First-principles data

At the transition-state theory on HSE06-D3(BJ)//r²SCAN+rVV10 level, the reaction O-H* + Ru(EtCp)2 → O-Ru(EtCp)* + EtCpH (Ru(EtCp)2 = bis(ethylcyclopentadienyl)ruthenium) at a full inhibitor layer of trimethoxy(phenyl)silane (bound by SiPh(OMe)3 + H* → SiC8H11O2* + CH4O; 2.1 per nm²), less one molecule per cell, on amorphous SiO2 with 4.1×10¹⁴ OH/cm² (1.45 nm² cell, gas at 10 Pa) (remark: not checked against measurements; one patch of a glass that a learned potential made; the reference layer relaxed to a lower form; the slab has a lower form; with estimated vibrations) shows a log10 of the desorption rate constant of the gaseous product in s⁻¹ at 250 °C of 3.7.

According to transition-state theory on ωB97M-V//r²SCAN+rVV10, the reaction O-H* + Hf(NEtMe)4 → O-Hf(NEtMe)3* + HNEtMe (Hf(NEtMe)4 = tetrakis(ethylmethylamido)hafnium) at a full inhibitor layer of bis(dimethylamino)dimethylsilane (bound by SiMe2(NMe2)2 + H* → SiC4H12N* + C2H7N; 1.7 per nm²) on amorphous HfO2 with 6.7×10¹⁴ OH/cm² (1.19 nm² cell, gas at 10 Pa) (remark: not checked against measurements; a surface atom is drawn up, over an unknown barrier; one patch of a glass that a learned potential made; with estimated vibrations) has a log10 of the desorption rate constant of the gaseous product in s⁻¹ at 250 °C of 12.3.

At the transition-state theory on rev-vdW-DF2//r²SCAN+rVV10 level, the reaction [O]* + Ru(tmm)(CO)3 → [O]Ru(tmm)(CO)2* + CO (Ru(tmm)(CO)3 = tricarbonyl(trimethylenemethane)ruthenium) at a full inhibitor layer of acetic acid (bound by AcOH → C2H3O* + O* + ½ H2; 3.9 per nm²), less one molecule per cell, on bare Mo(110) (1.54 nm² cell, gas at 10 Pa) (remark: not checked against measurements; with estimated vibrations) shows a log10 of the desorption rate constant of the gaseous product in s⁻¹ at 250 °C of -0.9.